Simulation summary

At the r2SCAN+rVV10 with HSE06 band edges level, the point defect Mn<sub>La</sub> in SrLaSbTe in R3m (at the defect's most favorable μ limit) (remark: further charges may be stable) shows a formation energy with the Fermi level at midgap of 1.35 eV.